Q: What does LC-ωPBE-D3(BJ)/SMD//B3LYP-D4 give for the wet chemical oxidation of the Si-Si bond of SiH(SiH3)2-SiH3 (Si cluster model) with aqueous H2O2 (1 extra explicit H2O, 1 M etchant, multistep oxidation) (remark: this method missed its lab check)?
A: The Gibbs free energy barrier at 25 °C (largest rise from the reactants or any preceding minimum) is 149.5 kJ mol⁻¹ and the base-10 logarithm of the per-bond Eyring rate in s⁻¹ at 25 °C and an etchant concentration of 1 mol L⁻¹ is -13.4.

Task: estimate the r2SCAN-D4/SMD//B3LYP-D4 result for OH⁻ attack on a Ge(SiH3)(OH)2-SiH3 cluster representing SiGe with Ge–Si bond rupture in aqueous medium (microsolvated by 6 extra waters, 1 mol/L etchant, associative route) (remark: this method missed its lab check; ωB97M-V's barriers for Ge and SiGe are far above those from measured etch rates).
Answer: Gibbs free energy barrier at 25 °C (largest rise from the reactants or any preceding minimum) 78.0 kJ mol⁻¹ and base-10 logarithm of the per-bond Eyring rate in s⁻¹ at 25 °C and an etchant concentration of 1 mol L⁻¹ -0.9

Task: estimate the r2SCAN-D4/SMD//B3LYP-D4 result for Si-O bond cleavage in Si(OH)3-OH by H3PO4 in aqueous solution (6 additional explicit water molecules, 1 M etchant, associative pathway, not the lowest path found) (remark: this method missed its lab check).
Answer: Gibbs free energy barrier at 25 °C (largest rise from the reactants or any preceding minimum) 64.1 kJ mol⁻¹

Q: What does PBE0-D3(BJ)/SMD//B3LYP-D4 give for aqueous-phase silicon–nitrogen bond hydrolysis assisted by H3PO4 in silicon nitride modeled as the Si(NH2)(OH)2-NHSiH3 cluster (microsolvated by 3 extra waters, 1 mol/L etchant, associative route) (remark: this method missed its lab check; another of the molecules may react from a side branch more easily; ωB97M-V's Si-N barriers are far below those from measured etch rates)?
A: The Gibbs free energy barrier at 25 °C (largest rise from the reactants or any preceding minimum) is 38.8 kJ mol⁻¹ and the base-10 logarithm of the per-bond Eyring rate in s⁻¹ at 25 °C and an etchant concentration of 1 mol L⁻¹ is 6.0.

Q: What does DLPNO-CCSD(T)/CBS//B3LYP-D4 plus ωB97M-V/SMD solvation give for aqueous Si–Si hydrolysis of the silicon model cluster Si(SiH3)(OH)2–SiH3 (without additional explicit water molecules, etchant 1 mol L⁻¹, direct path (no adduct)) (remark: this method missed its lab check)?
A: The Gibbs free energy barrier at 25 °C (largest rise from the reactants or any preceding minimum) is 148.3 kJ mol⁻¹ and the log10 of the Eyring rate constant per bond (s⁻¹) in pure water at 25 °C is -13.2.

Q: What does ωB97M-V/SMD//B3LYP-D4 give for the aqueous cleavage of the Si-O bond of SiH3-OSiH3 (a cluster model of hydrogen silsesquioxane) by OH⁻ (3 further explicit waters, etchant at 1 mol/L, associative path) (remark: this method missed its lab check)?
A: The Gibbs free energy barrier at 25 °C (largest rise from the reactants or any preceding minimum) is 32.0 kJ mol⁻¹, the base-10 logarithm of the per-bond Eyring rate in s⁻¹ at 25 °C and an etchant concentration of 1 mol L⁻¹ is 7.2 and the log10 of the dilute-limit bimolecular TST rate constant per bond in M⁻¹ s⁻¹ at 25 °C is 7.2.

Q: What does r2SCAN-D4/SMD//B3LYP-D4 give for the aqueous cleavage of the Si-N bond of Si(NH2)F2-NHSiH3 (a cluster model of silicon nitride) by HF with H3PO4 (3 further explicit waters, etchant at 1 mol/L, its parts already together, associative path) (remark: this method missed its lab check; probably overstates the barrier, as another protonated group would leave first; ωB97M-V's Si-N barriers are far below those from measured etch rates)?
A: The Gibbs free energy barrier at 25 °C (largest rise from the reactants or any preceding minimum) is 81.3 kJ mol⁻¹ and the log10(k_Eyring/s⁻¹) per bond at 25 °C with 1 mol/L pre-associated etchant is -1.4.

Task: estimate the ωB97M-V/C-PCM//B3LYP-D4 result for the cleavage of the Ge–O bond by HCl in water for the GeH(SiH3)2-OH cluster model of SiGe (3 extra explicit H2O, [preassociated etchant] = 1 M, associative mechanism) (remark: this method missed its lab check).
Answer: Gibbs free energy barrier at 25 °C (largest rise from the reactants or any preceding minimum) 18.7 kJ mol⁻¹ and log10(k_Eyring/s⁻¹) per bond at 25 °C with 1 mol/L pre-associated etchant 9.5

Q: What does ωB97M-V/SMD//B3LYP-D4 give for the aqueous cleavage of the Si-Ge bond of SiH2(GeH3)-GeH3 (a cluster model of SiGe) by HF2⁻ (4 further explicit waters, etchant at 1 mol/L, an alternative to the lowest path found, associative path) (remark: this method missed its lab check; rough, as a constrained structure stands in for a saddle; ωB97M-V's barriers for Ge and SiGe are far above those from measured etch rates)?
A: The Gibbs free energy barrier at 25 °C (largest rise from the reactants or any preceding minimum) is 92.8 kJ mol⁻¹.

Q: What does ωB97M-V/SMD//B3LYP-D4 give for HF attack on cluster-modeled low-k organosilicate (Si(CH3)(OH)2-CH3) in water with Si-C bond rupture (cluster + 3 explicit waters, 1 mol dm⁻³ etchant, competing non-lowest path, dissociative) (remark: this method missed its lab check; rough, as a constrained structure stands in for a saddle)?
A: The Gibbs free energy barrier at 25 °C (largest rise from the reactants or any preceding minimum) is 166.5 kJ mol⁻¹.

Task: estimate the r2SCAN-D4/SMD//B3LYP-D4 result for the aqueous cleavage of the Si-O bond of Si(OH)3-OC(O)CH3 (a cluster model of deposited SiO2) by acid hydrolysis with H3O⁺ (microsolvated by 3 extra waters, 1 mol/L etchant, associative route) (remark: this method missed its lab check; probably too high, as the hydronium must stay beside the bond).
Answer: Gibbs free energy barrier at 25 °C (largest rise from the reactants or any preceding minimum) 56.2 kJ mol⁻¹ and base-10 logarithm of the per-bond Eyring rate in s⁻¹ at 25 °C and an etchant concentration of 1 mol L⁻¹ 2.9

Task: estimate the LC-ωPBE-D3(BJ)/SMD//B3LYP-D4 result for the aqueous cleavage of the Si-Si bond of SiH(OSiH3)2-SiH3 (a cluster model of silicon's native oxide) by HF2⁻ with NH4⁺ (3 more waters included explicitly, 1 mol dm⁻³ etchant with its components already associated, proceeds associatively, not by the lowest path found) (remark: this method missed its lab check).
Answer: Gibbs free energy barrier at 25 °C (largest rise from the reactants or any preceding minimum) 92.6 kJ mol⁻¹

Task: estimate the r2SCAN-D4/SMD//B3LYP-D4 result for HF2⁻ cleavage of Si-C in SiF3-C2H5(aq), a cluster model of a low-κ film as made or after plasma (3 additional explicit water molecules, 1 M etchant, associative pathway, not the lowest path found) (remark: this method missed its lab check).
Answer: Gibbs free energy barrier at 25 °C (largest rise from the reactants or any preceding minimum) 105.5 kJ mol⁻¹

Q: What does PBE0-D3(BJ)/SMD//B3LYP-D4 give for the Ge–H bond of GeH2(SiH3)–H, a SiGe cluster model, cleaved by water with NH3 assisting, in water (reactants plus 3 explicit H2O, etchant conc. 1 M, direct non-adduct route) (remark: this method missed its lab check; ωB97M-V's barriers for Ge and SiGe are far above those from measured etch rates)?
A: The Gibbs free energy barrier at 25 °C (largest rise from the reactants or any preceding minimum) is 136.2 kJ mol⁻¹ and the base-10 logarithm of the per-bond Eyring rate in s⁻¹ at 25 °C and an etchant concentration of 1 mol L⁻¹ is -11.1.

Task: estimate the ωB97M-V/SMD//B3LYP-D4 result for the aqueous cleavage of the Si-N bond of SiF3-N(CH3)SiH3 (a cluster model of SiCN) by HF2⁻ (3 further explicit waters, etchant at 1 mol/L, an alternative to the lowest path found, associative path) (remark: this method missed its lab check; ωB97M-V's Si-N barriers are far below those from measured etch rates).
Answer: Gibbs free energy barrier at 25 °C (largest rise from the reactants or any preceding minimum) 39.8 kJ mol⁻¹

Task: estimate the LC-ωPBE-D3(BJ)/SMD//B3LYP-D4 result for hydrolysis of Si(CH2CH2CF3)(CH3)2-OSiH3 at the Si-O bond by H2O in water (cluster model of a silylated oxide or low-k film) (associative reaction in pure water with 3 more waters included explicitly) (remark: this method missed its lab check).
Answer: Gibbs free energy barrier at 25 °C (largest rise from the reactants or any preceding minimum) 151.9 kJ mol⁻¹ and log10 of the Eyring rate constant per bond (s⁻¹) in pure water at 25 °C -13.8